third transition state in the aqueous cleavage of the Si-O bond of Si(OH)2-O in the ring Si(OH)2O(SiH2O)2 (a cluster model of strained SiO2) by H3PO4 with H3O⁺, 3 further explicit waters, etchant at 1 mol/L, its parts already together, associative path; at this point: Si-O breaks and 2 H transfers / B3LYP-D4/C-PCM / Si–O distance to the leaving group: 1.897 Å / magnitude of the imaginary vibrational frequency: 588 cm^-1
the reaction NiCl2* → NiCl* + Cl* on Ni/Si-terminated NiSi(111) precovered with 5.2 CH3 per nm², 1.16 nm² cell / harmonic transition-state theory on rev-vdW-DF2 (remark: this method missed its lab check on clean surfaces' barriers; the layer rearranges into a higher form than its reference, and a lower one may exist; it may split as it lands; the barrier may be too high, as the path starts above the reactants' lowest state) / log10(k_1/s⁻¹), forward step, T = 200 °C: 5.5 / log10(k_1/s⁻¹), forward step, T = 300 °C: 6.7 / log10(k_1/s⁻¹), forward step, T = 400 °C: 7.6
reaction TiO(CH3CH(CH3)O)3* → Ti(CH3CH(CH3)O)3* + O* on N/Ti-terminated TiN(100) / harmonic transition-state theory on optB88-vdW//rev-vdW-DF2 (remark: the same calculation in rev-vdW-DF2 missed its lab check on barriers) / log10(k_1/s⁻¹), forward step, T = 200 °C: -12.7 / log10(k_1/s⁻¹), forward step, T = 300 °C: -8.0 / log10(k_1/s⁻¹), forward step, T = 400 °C: -4.7
Ge on Si's site near the interface of SiO2 on Si0.5Ge0.5(001) strained to Si, 1.2 Å into the amorphous SiO2 from interface 1, at a site bonded to 4 O, Fermi level at the VBM of Si0.5Ge0.5, against Ge and Si / r2SCAN (remark: one site in one model; not checked against measurements) / formation energy (q = 0): 3.77 eV